Calculated properties

* Hf5Si3 [P63/mcm, no. 193]: r2SCAN meta-GGA modulus of rigidity 96 GPa, Young modulus 237 GPa
* Zr8O2N3 [C2/m, no. 12]: r2SCAN meta-GGA modulus of rigidity 109 GPa, Young modulus 273 GPa
* Cu5CsSe3 [Pmma, no. 51]: r2SCAN meta-GGA modulus of rigidity 13 GPa, Young modulus 34 GPa
* Al13Pd2 [P-1, no. 2]: r2SCAN meta-GGA modulus of rigidity 48 GPa, Young modulus 125 GPa
* beta-La2WO6 [P212121]: r2SCAN meta-GGA modulus of rigidity 47 GPa, Young modulus 126 GPa
* ZnCo2Lu2 [Cmmm, no. 65]: r2SCAN meta-GGA modulus of rigidity 34 GPa, Young modulus 89 GPa
* TaInSe2 [P-6m2, no. 187]: r²SCAN+rVV10 modulus of rigidity 25 GPa, Young modulus 64 GPa
* Pd3Te2Se6 [R-3, no. 148]: r2SCAN meta-GGA modulus of rigidity 17 GPa, Young modulus 47 GPa
* NbBi3O7 [P-1, no. 2]: r²SCAN+rVV10 modulus of rigidity 34 GPa, Young modulus 83 GPa
* SnMgAsP [Cc, no. 9]: r²SCAN+rVV10 modulus of rigidity 27 GPa, Young modulus 70 GPa
* ZnTe [F-43m]: GGA-PBEsol modulus of rigidity 24 GPa, Young modulus 63 GPa; vs expt.: shear modulus 23.5 GPa, Young's modulus 61.1 GPa
* Zn2Sc5Sb [I4/mcm, no. 140]: r2SCAN meta-GGA modulus of rigidity 47 GPa, Young modulus 117 GPa
* PdRh7 [Fm-3m, no. 225]: r2SCAN meta-GGA modulus of rigidity 138 GPa, Young modulus 354 GPa
* Ag2SO4 [Fd-3m, no. 227]: r2SCAN meta-GGA modulus of rigidity 10 GPa, Young modulus 28 GPa
* ordered Hf0.75Ti0.25C [Pm-3m, no. 221]: r2SCAN meta-GGA modulus of rigidity 191 GPa, Young modulus 456 GPa
* Sr6MnSc(BO3)6 [P-1]: r²SCAN+U modulus of rigidity 50 GPa, Young modulus 126 GPa
* GaSn2Bi [I-42d]: r²SCAN+rVV10 modulus of rigidity 21 GPa, Young modulus 55 GPa
* AlMg2SbN4 [Pmn21, no. 31]: r2SCAN meta-GGA modulus of rigidity 79 GPa, Young modulus 201 GPa
* Al2CoMn [P4/mmm, no. 123]: r2SCAN meta-GGA modulus of rigidity 101 GPa, Young modulus 235 GPa
* Al3Ge [Pm-3m, no. 221]: r2SCAN meta-GGA modulus of rigidity 13 GPa, Young modulus 37 GPa
* AlPdY [Pnma, no. 62]: r2SCAN meta-GGA modulus of rigidity 33 GPa, Young modulus 89 GPa
* Ti2CH [R-3m, no. 166]: r2SCAN meta-GGA modulus of rigidity 62 GPa, Young modulus 165 GPa
* Mo7Ta [Im-3m, no. 229]: r2SCAN meta-GGA modulus of rigidity 119 GPa, Young modulus 311 GPa
* MnN [F-43m, no. 216]: r2SCAN meta-GGA modulus of rigidity 38 GPa, Young modulus 107 GPa
* In8CoLi2 [P4/mmm, no. 123]: r2SCAN meta-GGA modulus of rigidity 20 GPa, Young modulus 54 GPa
* Ho3Pt4 [R-3]: r2SCAN meta-GGA modulus of rigidity 34 GPa, Young modulus 93 GPa
* orthorhombic CoNdO3 [Pnma, no. 62]: r2SCAN meta-GGA modulus of rigidity 101 GPa, Young modulus 260 GPa
* Sc3BO6 [Cmc21, no. 36]: r2SCAN meta-GGA modulus of rigidity 85 GPa, Young modulus 220 GPa
* LiCsBrCl [P4/nmm, no. 129]: r²SCAN+rVV10 modulus of rigidity 8 GPa, Young modulus 22 GPa
* Sr2NI [R-3m, no. 166]: r²SCAN+rVV10 modulus of rigidity 30 GPa, Young modulus 74 GPa
* AlNi3Li2O6 [C2, no. 5]: r²SCAN+U modulus of rigidity 102 GPa, Young modulus 253 GPa
* SrAg2GeSe4 [I222]: r²SCAN+rVV10 modulus of rigidity 16 GPa, Young modulus 43 GPa